{"formula": "YCu3GaTc3O12", "sg": "R-3", "xc": "r2SCAN+U", "m_net per magnetic atom (spins free to rotate) [μB]": 0.45}
{"formula": "W2Si2O7", "sg": "C2/m", "xc": "hybrid DFT (HSE06)", "mean atomic volume [A^3/atom]": 11.5}
{"formula": "ScAlZrSe5", "sg": "P-1", "xc": "r2SCAN+rVV10", "calculated energy gap [eV]": 0.75}
{"formula": "MnCoAs", "sg": "P4/nmm", "xc": "DFT (r2SCAN)", "mean atomic volume [A^3/atom]": 13.8}